Calculated properties

With DFT (r2SCAN), we obtain for the (131) surface of Y2AgS [Cmcm] an E$_{surf}$ of 1.06 J m⁻².

With DFT (r2SCAN), we obtain for the (120) surface of Ti3Mo3B4 [Amm2] an E$_{surf}$ of 3.30 J m⁻².

With DFT (r2SCAN), we obtain for the (111) Sc$_2$Co$_5$B$_4$ surface [Fmmm, #69] (no spin) an E$_{surf}$ of 2.77 J m⁻².

With r2SCAN+rVV10, we obtain for the (02$\bar{2}$1) K$_4$SrI$_6$ surface [R$\bar{3}$c, #167] an E$_{surf}$ of 0.23 J m⁻².

Calculations on the (101) Ag$_2$MgGeTe$_4$ surface [I$\bar{4}$, #82] with DFT (r2SCAN) yield an E$_{surf}$ of 0.30 J m⁻².

Calculations on the (110) K$_2$ZnSiTe$_4$ surface [I$\bar{4}$2m, #121] with r2SCAN+rVV10 (remark: may be polar) yield an E$_{surf}$ of 0.82 J m⁻².

Calculations on the (001) thortveitite-type Cd$_2$As$_2$O$_7$ surface with DFT (r2SCAN) (remark: may be polar) yield an E$_{surf}$ of 1.86 J m⁻².

With r2SCAN+rVV10, we obtain for the (111) KPb$_3$Te$_4$ surface [Cmmm, #65] an E$_{surf}$ of 0.30 J m⁻².

Calculations on the (010) ordered Sn$_{0.5}$Ge$_{0.5}$S surface [Pmc2$_1$, #26] with r2SCAN+rVV10 yield an E$_{surf}$ of 0.38 J m⁻².

With DFT (PBEsol), we obtain for the (110) surface of chalcopyrite AgGaS2 [I-42d] an E$_{surf}$ of 0.42 J m⁻².

Calculations on the (112) surface of HfNiAu [I4mm] (no spin) with DFT (r2SCAN) yield an E$_{surf}$ of 1.91 J m⁻².

With r2SCAN+rVV10, we obtain for the (001) Ca$_2$ZnAsN surface [P2$_1$/m, #11] an E$_{surf}$ of 0.88 J m⁻².

With r2SCAN+rVV10, we obtain for the (311) Ga$_8$BiSb$_7$ surface [F$\bar{4}$3m, #216] an E$_{surf}$ of 0.72 J m⁻².

With DFT (r2SCAN), we obtain for the (041) YPdSn$_2$ surface [Cmcm, #63] an E$_{surf}$ of 0.67 J m⁻².

Calculations on the (110) SrIn$_2$S$_4$ surface [Imma, #74] with DFT (r2SCAN) yield an E$_{surf}$ of 0.24 J m⁻².

With DFT (r2SCAN), we obtain for the (001) surface of RhSbAs [P21/c] an E$_{surf}$ of 1.10 J m⁻².

Calculations on the (102) surface of ZnSnSb2 [I-42d] with r2SCAN+rVV10 yield an E$_{surf}$ of 0.68 J m⁻².

Calculations on the (110) K$_2$Pb$_2$O$_3$ surface [I2$_1$3, #199] with r2SCAN+rVV10 yield an E$_{surf}$ of 0.63 J m⁻².

Calculations on the (110) MgB$_2$O$_4$ surface [C2/c, #15] with DFT (r2SCAN) yield an E$_{surf}$ of 0.70 J m⁻².

With DFT (r2SCAN), we obtain for the (20-23) surface of DyPt2In [P63/mmc] an E$_{surf}$ of 1.34 J m⁻².

Calculations on the (11$\bar{3}$) LaIn$_3$I$_6$ surface [P2$_1$/c, #14] with r2SCAN+rVV10 yield an E$_{surf}$ of 0.20 J m⁻².

With DFT (r2SCAN), we obtain for the (310) half-Heusler YNiBi surface (no spin) an E$_{surf}$ of 1.28 J m⁻².

With DFT (r2SCAN), we obtain for the (21$\bar{3}$1) YMgAu surface [P$\bar{6}$2m, #189] an E$_{surf}$ of 1.16 J m⁻².

Calculations on the (201) HgIn$_4$Se$_3$ surface [Pmn2$_1$, #31] with r2SCAN+rVV10 yield an E$_{surf}$ of 0.38 J m⁻².

Calculations on the (20$\bar{1}$) Ni$_5$B$_2$ surface [C2/c, #15] (no spin) with DFT (r2SCAN) yield an E$_{surf}$ of 2.58 J m⁻².

With r2SCAN+rVV10, we obtain for the (114) Pb$_2$InI$_5$ surface [I4/mcm, #140] an E$_{surf}$ of 0.24 J m⁻².

With r2SCAN+rVV10, we obtain for the (211) Ca$_4$As$_2$Te surface [I$\bar{4}$2d, #122] an E$_{surf}$ of 0.85 J m⁻².

Calculations on the (131) Ba$_2$Pd$_8$As surface [Amm2, #38] with DFT (r2SCAN) yield an E$_{surf}$ of 1.10 J m⁻².

With DFT (r2SCAN), we obtain for the (210) HfSn surface [P2$_1$3, #198] an E$_{surf}$ of 1.29 J m⁻².

With r2SCAN+rVV10, we obtain for the (110) surface of AgHg2AlTe4 [I-42m] an E$_{surf}$ of 0.35 J m⁻².

With DFT (r2SCAN), we obtain for the (10$\bar{1}$1) Hf$_3$NbMn$_8$ surface [P3m1, #156] an E$_{surf}$ of 2.28 J m⁻².

With r2SCAN+rVV10, we obtain for the (100) surface of YAgTe2 [P-421m] an E$_{surf}$ of 0.61 J m⁻².